DFT results

Task: estimate the r2SCAN result for the (100) surface of ScRhCuSi2 (I-4m2) (3.8 Å film).
Answer: work function 4.41 eV

Task: estimate the TM result for the (11-20) RbMoTeO6 surface (P312) (8.0 Å film).
Answer: work function 7.33 eV

Task: estimate the PBEsol result for a (001) film of Fe2PdNi6 (about 7 Å thick (on the ordered crystal's own axes), with Mn for the outermost Ni).
Answer: work function 3.88 eV

Task: estimate the r2SCAN result for the (100) intermetallic ZrIrPtZn surface (I-4m2) (10.2 Å film).
Answer: work function 4.26 eV

Q: What does PBEsol give for the (100) surface of Ti3CN2 (P4/nmm) (4.5 Å film)?
A: The work function is 3.59 eV.

Task: estimate the HSEsol result for the (100) intermetallic BaSr4Ca8 surface (C2/m) (18.9 Å film).
Answer: work function 2.72 eV

Task: estimate the HSE06 result for the (110) intermetallic Co4AgAl5 surface (P4/mmm) (4.0 Å film).
Answer: work function 4.52 eV

Q: What does N12 give for the (100) surface of strontium tantalum oxide Sr2TaO4 (I4/mmm) (10.0 Å film)?
A: The work function is 2.41 eV.

Task: estimate the mBEEF result for the (110) intermetallic Mg8La surface (I4/mmm) (6.8 Å film).
Answer: work function 3.51 eV

Q: What does PBEsol give for a (110) film of OsAl (about 11 Å thick, with Ru for the outermost Os)?
A: The work function is 4.81 eV.

Q: What does r2SCAN+rVV10 give for the (10-10) intermetallic IrRh2CoAl4 surface (R-3m) (3.6 Å film)?
A: The work function is 4.36 eV.

Q: What does r2SCAN give for the (001) surface of hafnium nickel germanide Hf2NiGe2 (C2/m) (8.5 Å film)?
A: The work function is 3.91 eV.

Task: estimate the PBEsol result for the (11-20) intermetallic PtCuAl3 surface (P3m1) (6.3 Å film).
Answer: work function 4.65 eV

Task: estimate the PBEsol result for the (111) intermetallic Cu3Sn surface (Pm-3m) (4.4 Å film).
Answer: work function 4.56 eV

Task: estimate the PBEsol result for the (10-10) surface of zirconium rhodium germanide ZrRh3Ge2 (P6_3/mmc) (3.7 Å film).
Answer: work function 4.61 eV

Task: estimate the HISS result for a thin film exposing the (010) face of intermetallic CrIrNi (about 8 Å thick (on the ordered crystal's own axes)).
Answer: work function 4.94 eV